At the DFT-PBEsol level, the Zr_Pu defect in Ni2 Pu1 Si2 (space group I4/mmm) (substituted fraction x = 1/8) shows a lattice parameter a of 3.859 Å, a lattice parameter c of 9.662 Å, an average distance from the impurity site to the 16 nearest atoms of 3.013 Å and a relative change in volume per atom of -1.006 %.
According to DFT-PBEsol, the Va_Zn⁰ defect (site 3 of 3) in Pd1 Sr4 Zn3 (space group Pmm2) (relative to the pure elements, supercell of 32 atoms) has a ΔE_f of 0.70 eV.